First-principles data

r²SCAN+rVV10 with PBEsol's Born charges and ε∞ predicts that perovskite BaZrO3 with 2 Zr replaced by Hf in a supercell of 8 formula units (one quasi-random cell, stress-free, space group Cmcm, pseudocubic axes a ≤ b ≤ c, single domain at 0 K and fixed strain) (remark: not checked against measurements; its symmetry isn't settled) has a dielectric constant along c between fields of ±1 MV/cm of 45.2, a field-induced polarization at 1 MV/cm along the c axis of 3.91 μC cm⁻² and a Wst (1 MV/cm, E ∥ c) of 1.94 J/cm³.

DD-r²SCAN gives a manganese dopant on a silicon site in Si2N2O (disilicon dinitride oxide) (Cmc2_1) (M_tot = 4 μ_B at q = -1, M_tot = 5 μ_B at q = -2) (remark: from an extrapolated curve; such barriers missed their lab check, and real ones can be far lower) a classical barrier for hole capture at charge state -2 (configuration-coordinate diagram) of 2.36 eV.

ωB97M-V/SMD//B3LYP-D4 with 12 explicit outer waters predicts that the aqueous equilibrium [Sn(OH)6]²⁻ + C6H6O2 ⇌ [Sn(C6H4O2)(OH)4]²⁻ + 2 H2O (ligand, in any protonation state: catecholate) (remark: not checked against measurements, and ωB97M-V/SMD's mean absolute error on binding constants is 2.5 log units) has a log K at 25 °C of 9.6 and a standard free energy of reaction (ΔG°_r, 25 °C) of -54.8 kJ mol⁻¹.

r²SCAN+rVV10 predicts that the band of the rock of CH3 bonded to Al (mixed with the Al-C stretch of CH3 bonded to Al; the higher in wavenumber of 2 such; one mode per cell) at the reacting site after the step AlMe3 → AlMe2* + Me* on uncovered (0001) face of ruthenium (A_cell = 1.0 nm²) (remark: such values missed their lab check in r2SCAN+rVV10; the product may have lower forms) has a harmonic frequency ω of 671 cm^-1.

r²SCAN-D4//ωB97X-D3(BJ) predicts that the product complex of the gas-phase ligand exchange Ti(CH3CH(CH3)O)4 + Al(CH3)3 → Ti(CH3CH(CH3)O)3(CH3) + Al(CH3CH(CH3)O)(CH3)2 (spin-zero state) (remark: not checked against measurements) has a relative enthalpy ΔH at 298 K (isolated reactants taken as zero) of -163.3 kJ mol⁻¹.

r²SCAN+rVV10 gives the reaction In-O + NH3 → In-NH2 + H-O of one molecule with one In-O bond in amorphous In2O3 (at one 2.15 Å bond picked as typical, with the attacked In bonded to 5 O, and the leaving O to 4 In at angles of 99°, 102° and 107° to the bond, in the product) (remark: a learned potential made the glass; other bonds change too; the attacked bond doesn't fully break) a QTAIM charge of the attacked In center of 1.95 e, a net atomic charge of the leaving O from Bader analysis of -1.30 e, an AIM charge on the nitrogen atom from the reactant molecule of -1.47 e and a q_Bader(transferred H) of 0.63 e.

DFT (r2SCAN) gives a Ga atom (neighbours O at 1.85, 1.86 and 1.87 Å; H at 1.56 Å; nearest metal In at 3.12 Å; 1.56 Å from the defect) at interstitial H (charge -1; as H on metal; nearest metals Ga at 1.6 Å, Zn at 2.6 Å, Ga at 2.8 Å, Zn at 2.9 Å and In at 3.0 Å) in In-Ga-Zn oxide (amorphous, 1:2:1 metal atomic ratio) (remark: such values missed their lab check; a learned potential made the glass; usually not the lowest form at this charge; includes a lasting rearrangement of the glass) a C_Q(⁷¹Ga) of -15.3 MHz and a quadrupolar asymmetry parameter ηQ of 0.73.

r²SCAN on HSE06 geometries gives the zirconium-vacancy pair (Zr_La–Va_O) in hexagonal lanthanum oxide (charge +2, spin 1/2, on the O site with 4 La at a mean 2.39 Å, about C3v symmetry, nucleus: Zr with 6 O at 2.14 to 2.18 Å, part of the defect, 4.04 Å from the atom with the most spin) (remark: hardly checked against measurements for such a metal; the isotropic part lacks core polarization; in a test radical the isotropic part was over 25% off the all-electron value) an axial hyperfine parameter b of ⁹¹Zr (defined by A∥ = a + 2b) of -1.41 MHz.

r²SCAN+rVV10//rev-vdW-DF2 predicts that the reaction Al(CH3CH(CH2)CH3)2(acac)* → Al(CH3CH(CH2)CH3)(acac)* + CH3CH(CH2)CH3* on Al/Cu-terminated η2-CuAl(001) (axes b < c < a) (acac: acetylacetonate) (remark: the same calculation in rev-vdW-DF2 missed its lab check) has an intrinsic activation energy of the surface step, from the adsorbed reactant of 0.41 eV and a transition-state level on the energy profile, with the gas-phase reactant as zero of -2.18 eV.

DFT (r2SCAN) gives GaSb (gallium antimonide) (F-43m) (under uniaxial tension along [211], all other stress components relaxed) a transverse strain ε⊥ orthogonal to [01-1] and the load under an applied tensile strain of 15% of -2.7 %, a transverse strain ε⊥ orthogonal to [01-1] and the load under an applied tensile strain of 17.5% of -3.2 %, a transverse strain ε⊥ orthogonal to [01-1] and the load under an applied tensile strain of 19.1% of -3.4 %, a transverse strain ε⊥ orthogonal to [01-1] and the load under an applied tensile strain of 20% of -3.5 %, a transverse strain ε⊥ orthogonal to [01-1] and the load under an applied tensile strain of 21.2% of -3.8 % and a transverse strain ε⊥ orthogonal to [01-1] and the load under an applied tensile strain of 22.5% of -3.8 %.

DFT (r2SCAN) gives the asymmetric 33.6° grain boundary (-2 -13 5)/(-3 -3 2) (Σ33) in L12 Zr3Al (remark: a lower structure may exist; may depend on the cell's size) an interface excess volume per area of 0.21 Å, a minimum Al-Al distance of 2.57 Å, a min. Al-Zr interatomic distance, d_min of 2.72 Å and a minimum Zr-Zr distance of 2.76 Å.

LAK on r²SCAN geometries predicts that silicon (space group Fd-3m) substitutionally doped with beryllium to 7.7×10²⁰ atoms/cm³ (1.56 atomic percent) (neutral dopants arranged periodically, fixed undoped r2SCAN cell, without spin-orbit interaction) (remark: the same calculation in HSE06 missed its lab check; the mass is rough, as the band is strongly mixed) has an optical (conductivity) effective mass of holes of 0.430 m_e and an unscreened plasma frequency of 2.23 eV.

HSE06 ΔSCF on r²SCAN geometries gives interstitial Au in zinc-blende GaAs (F-43m) (charge +1, atom: Ga with 4 As at 2.40 to 2.68 Å and 1 Au at 2.54 Å, 2.5 Å from the defect) (remark: such values missed their lab check, which had only other elements; one k-point can split like atoms by about 0.3 eV) a change in gallium 2p binding energy from its perfect-crystal value of 0.39 eV.

rev-vdW-DF2 predicts that an ordered monolayer of the alcohol C10H5F17O (R-OH → RO* + ½ H2, R = 1H,1H,2H,2H-perfluorodecyl) on bare Cu(100) (2.63 molecules per nm², 1 per cell) (remark: not checked against measurements) has a grafting energy per molecule from the vapour onto the ungrafted surface (favourable when negative) of -1.05 eV, an areal reaction energy ΔE/A (uncoated surface and gas as reference, ΔE < 0 favorable) of -2.7 eV/nm² and a work function of the surface without the monolayer of 4.81 eV.

PBE0-D3(BJ)//ωB97X-D3(BJ) predicts that the gas-phase dissociative electron attachment e⁻ + TiEt4 → TiEt3 + C2H5⁻ (remark: not checked against measurements) has a thermochemical threshold at 0 K of 2.85 eV.

DFT (r2SCAN) gives an O atom (bonded to 1 In and 3 Zn; to 1 In and 2 Zn without the defect; 3.78 Å from the defect) at an O vacancy holding one H (charge -1; as H on metal; the missing O was bonded to 2 Ga and 1 Zn; nearest metals Ga at 1.5 Å, Ga at 1.7 Å, Zn at 2.3 Å, Ga at 3.2 Å and Ga at 3.3 Å) in In-Ga-Zn oxide (amorphous, 1:3:2 metal atomic ratio) (remark: not checked against measurements; a learned potential made the glass; metals trap two of the electrons, and in HSE06 such forms are almost never as stable as charge +1; without the cell's charged background, about 0.2 eV higher per unit of positive charge; with the core hole its sign may differ) an O 1s binding energy shift in the initial-state approximation, relative to the O mean in the pristine film of 0.26 eV and an initial-state oxygen 1s core-electron binding energy minus that of the same atom without the defect of 0.17 eV.

ωB97M-V/SMD//B3LYP-D4 predicts that the third intermediate in the aqueous cleavage of the Si-O bond of SiF3-OAl(OH)2(H2O) (a cluster model of a silicate of Al) by HF with H3O⁺ (3 further explicit waters, etchant at 1 mol/L, its parts already together, associative path; at this point: adduct) has a WBI of the Si–O bond to the leaving group of 0.47, a partial charge on the central Si from IAO population analysis of 1.99 e and a net atomic charge of the leaving O from IAO population analysis of -0.85 e.

r²SCAN ΔSCF predicts that an O atom (of a hydroxyl; neighbours Zn at 1.97 Å (which has 5 O), Zn at 2.16 Å (4 O), In at 2.22 Å (6 O); H at 0.984 Å; 0.98 Å from the defect) at interstitial H (charge +1; as a hydroxyl; nearest metals Zn at 2.4 Å, In at 2.5 Å, Zn at 2.5 Å, Ga at 2.6 Å and Zn at 2.7 Å) in amorphous In-Ga-Zn oxide (In:Ga:Zn = 3:2:1) (remark: a learned potential made the glass; without the cell's charged background, about 0.2 eV higher per unit of positive charge) has an O 1s core-level shift (CLS) from the mean O binding energy in the pristine film of 1.68 eV.

HISS gives the tungsten-hydrogen pair (W_Hf–H_i) in m-hafnium oxide (net spin moment: 2 μB for charge -1, 1 μB for charge -2, metastable defect configuration for charge -2) (remark: this method missed its lab check) a (−1/−2) double acceptor level above the valence band of 6.41 eV and a (−1/−2) double acceptor level below the conduction band of 0.17 eV.

hybrid DFT (HSE06) predicts that a scandium dopant on an indium site in zinc-blende indium antimonide (F-43m) (remark: this method missed its lab check) has an only stable charge state of 0.00 e.

transition-state theory on PBE0-D3(BJ) on r²SCAN+rVV10 geometries gives one Cl2 molecule in amorphous SiO2 structure of typical density obtained via bond-switching moves (remark: not checked against measurements; the glass is a bond-switching model; uncertain by an order of magnitude or more; a real film may be far more permeable) a median log10 gas permeability over 5 cells (mol·m⁻¹·s⁻¹·Pa⁻¹, dilute limit, 200 °C) of -33.5, a median log10 gas permeability over 5 cells (mol·m⁻¹·s⁻¹·Pa⁻¹, dilute limit, 400 °C) of -28.3 and a median log10 gas permeability over 5 cells (mol·m⁻¹·s⁻¹·Pa⁻¹, dilute limit, 900 °C) of -22.8.

HSE06 on r²SCAN geometries gives an O atom (bonded to 3 In and 1 Zn; 2.83 Å from the defect) at an O vacancy (charge +2; the missing O was bonded to 2 In, 1 Ga and 1 Zn; nearest metals Zn at 2.3 Å, Ga at 2.3 Å, In at 2.4 Å, In at 2.4 Å and Zn at 3.7 Å) in a-InGaZnO4 obtained at a quenching rate of 3 K ps⁻¹ (remark: such values missed their lab check; a learned potential made the glass) a ¹⁷O C_Q of -1.94 MHz.

DFT (r2SCAN) gives a V_O–N complex (2 N in place of 2 O next to the vacancy) near the a-SiO2/a-InGaZnO4 interface in model 2 (6.6 Å from interface 1 on the amorphous InGaZnO4 side) (remark: one site in one model; one charge is only metastable; the glass itself may hold the carrier; involves a charge at which two N have bonded as N2 or its anion; the defect moves or rebonds away from this site; includes a wider rearrangement of the stack; an unsure charge correction; the same calculation in HSE06 missed its lab check) an ε(+6/+2) − E_VBM, a-InGaZnO4 of 1.59 eV.

r²SCAN-D4/SMD//B3LYP-D4 with no outer waters gives the aqueous conversion of [WO2(C9H6NO)(OH)2]⁻ (distorted octahedral, singlet, ligand bound by 1 phenolic O and 1 ring N) to [WO3(C9H6NO)]⁻ (trigonal bipyramidal, singlet, ligand bound by 1 phenolic O and 1 ring N) (balanced by liquid water; ligand, in any protonation state: 8-hydroxyquinolinate) (remark: not checked against measurements) a standard Gibbs free energy change at 25 °C of 9.2 kJ mol⁻¹.